(0 0 1) intermetallic MnAu₂Sn₆ surface [Immm, No. 71], 7.1 Å film; DFT-PBEsol; work function φ: 4.59 eV